{"formula": "K2Mg2Si2O7", "sg": "P-31m", "xc": "r2SCAN", "B/G": 1.52, "longitudinal acoustic velocity [km s⁻¹]": 8.32, "transverse elastic wave velocity v_t [km s⁻¹]": 4.93, "Debye sound velocity v_D [km s⁻¹]": 5.46, "Θ_D [K]": 723, "glass limit of κ_lat [W/(m·K)]": 2.0}